DFT results

At the rev-vdW-DF2//r²SCAN+rVV10 level, the reaction 1/2 I2(g) → I(surface) on copper (100) surface, bare before adsorption, with 7.9 × 10¹⁴ I atoms/cm² adsorbed (1.01 nm² slab cell) (remark: r2SCAN+rVV10 missed its lab check; a rebuilt layer, which a real surface needn't reach) shows a mean ΔE_rxn from zero up to this coverage of -1.44 eV and a ΔEr averaged over the coverage interval starting at 3.9 nm⁻² and ending at this coverage of -0.93 eV.
According to r2SCAN, Si dangling bond with two Si and one O back bonds near the interface of Si(001) with a HfO2/SiO2 stack (0.5 Å into the Si from interface 4, the lower (001) face of Si against SiO2, total charge 0, reaction: Si-H + H2O → Si-OH + H2) (remark: one path at one site in one model; more than one step, with one saddle converged; not checked against measurements) has a barrier for the forward reaction of 2.41 eV.